Si4GeC3 [P-43m], neutral C-on-Ge antisite, 32-atom cell, from the pure elements / PET-OMat-S (machine-learned potential) / defect formation energy -2.80 eV
tellurium (Te) [P3121, no. 152], chlorine substitutional (Cl(Te)), 1 in every 27 substituted / PBE (remark: doubtful) / substitution energy -0.24 eV
tetragonal molybdenum dioxide / LDA / density of states within about 0.2 eV of the Fermi level 1.143 states/eV per atom / largest spin moment on one atom 0.002 μB
CoMnSb6 [C2/m, no. 12], neutral antimony vacancy defect (Vac(Sb)) (site 1 of 4), 32-atom supercell / PBEsol / mean outward shift of the defect site's first shell of neighbours -0.031 Å / largest shift of a host atom 0.402 Å
Cu2Ni [Fm-3m, no. 225] / PBEsol / volume 13.1 Å³/atom
BaO2S2SrZn2 [Amm2, no. 38], (010) facet, 3.9-Å-thick slab / r²SCAN / electron affinity 2.09 eV
Hf2S2SeTe, 2D sheet / PW91 / electron affinity 5.14 eV
N2Na3O6P [Imm2, no. 44], (010) facet, 10.5-Å-thick slab / HSE06@PBE / electron affinity 2.30 eV